First-principles data

[r2SCAN-D4//ωB97X-D3(BJ)] the gas-phase dissociative ionization e⁻ + CH3CF3 → CF3CH2 + H⁺ + 2 e⁻, parent molecule: 1,1,1-trifluoroethane: thermochemical reaction threshold ΔE(0 K) = 17.88 eV
[B2GP-PLYP-D3(BJ)//ωB97X-D3(BJ)] ion-pair production in the gas phase (e + SiH2FBr → SiH2Br⁺ + F⁻ + e) (remark: not checked against measurements): thermochemical reaction threshold ΔE(0 K) = 10.84 eV
[PBE0-D3(BJ)//ωB97X-D3(BJ)] gas-phase dipolar dissociation e⁻ + RuF3(NH2) → RuF3⁻ + NH2⁺ + e⁻ (remark: not checked against measurements; a ground state's spin is unsure): thermochemical reaction threshold ΔE(0 K) = 10.80 eV
[CCSD(T)//ωB97X-D3(BJ)] dissociative ionization of gaseous Pt(PF3) to Pt + PF3⁺ + 2 e⁻ by electron impact (remark: not checked against measurements; includes a large, rough spin-orbit shift; a ground state's spin is unsure): thermochemical reaction threshold ΔE(0 K) = 14.36 eV